According to HSE06 hybrid DFT, the (311) surface of K2Pt in Fm-3m (11.3 Å film) has a calculated band-gap energy of 1.4 eV.
At the SevenNet-0 (machine-learned potential) level, substitutional phosphorus on the selenium site (site 4 of 4) in Pb1 Se2 Sn1 in P2/m, monoclinic (substituted fraction x = 1/16) shows a ΔE$_{sub}$ of 1.1 eV.
According to DFT (PBEsol), the (100) surface of KPrTe4 in P4/nbm (10.2 Å film) (remark: doubtful: differences from other cells or methods may come from unequal k-meshes, smearings or other settings) has a spin polarization near the Fermi level of 99.38 %.
At the HSE06 hybrid DFT level, Ca4BiAsO in Cmcm shows a calculated band-gap energy of 1.7 eV.
According to r2SCAN meta-GGA, a neutral chromium vacancy defect in Cr1 Cs2 F6 Na1 in Fm$\bar{3}$m, cubic (40 atoms per supercell) has a net spin magnetic moment per cell of 6 μ_B and a maximum local spin moment of 1.868 μ_B.
At the r2SCAN meta-GGA level, substitutional tantalum on the niobium site (site 4 of 4) in Nb15 Rh1 in Pm$\bar{3}$m, cubic (substituted fraction x = 1/30) shows an a of 6.560 Å, a mean dopant–neighbour distance over the 8 closest atoms of 2.845 Å and a relative change in volume per atom of -0.007 %.
At the PET-OMat-S (machine-learned potential) level, substitutional silicon on the germanium site (site 1 of 2) in Ge1 Ti2 in P31m, trigonal (substituted fraction x = 1/9) shows a ΔE$_{sub}$ of -0.3 eV.
According to SevenNet-0 (machine-learned potential), Cu1 Pd1 Sr3 in P2$_{1}$/m, monoclinic has a lowest zone-centre optic mode frequency (negative when imaginary) of 34.23 cm-1.
At the TPSS level, Bi5 S12 Sb3 in Pm, monoclinic (remark: doubtful: it includes the strain energy of another functional's geometry) shows a ΔH$_{mix}$ relative to Sb$_{2}$S$_{3}$ (Pnma) and Bi$_{2}$S$_{3}$ (Pnma) of 5.390 meV per atom.
According to r2SCAN meta-GGA, neutral antisite yttrium on the iron sublattice (site 2 of 2) in Fe6 Ga6 Y1 in Immm, orthorhombic (26-site supercell, all Δμ = 0 relative to the elemental phases) (remark: doubtful) has an E$_{form}$ of 2.5 eV.
At the r2SCAN meta-GGA level, Ca2 Pt3 Si4 Zn1 in C222, orthorhombic shows a DOS near E$_{F}$ (about ±0.4 eV) of 0.366 states/eV per atom.
According to DFT (PBEsol), P substituting for Te (site 1 of 2) in Be4SeTe3 in P-4m2 (1 in 24) has a ΔE$_{sub}$ of 0.9 eV.
According to r2SCAN meta-GGA, a N1 O1 Y2(11$\bar{2}$0) slab in R$\bar{3}$m, rhombohedral (10.2 Å thin film) has a surface energy per unit area of 1.9 J/m2.
At the DFT (PBEsol) level, substitutional copper in 2H-Si (substituted fraction x = 1/72) (remark: doubtful) shows a ΔE$_{sub}$ of 1.6 eV.
At the PET-OMat-S (machine-learned potential) level, neutral hydrogen in an interstitial position in Al3 Ge2 La1 in P6$_{3}$/mmc, hexagonal (48-site supercell, all Δμ = 0 relative to the elemental phases) shows an E$_{form}$ of 0.0 eV.
At the OFR2 level, Ag2 Pd1 Pt5 in Fmmm, orthorhombic shows a DOS near E$_{F}$ (about ±0.4 eV) of 1.122 states/eV per atom.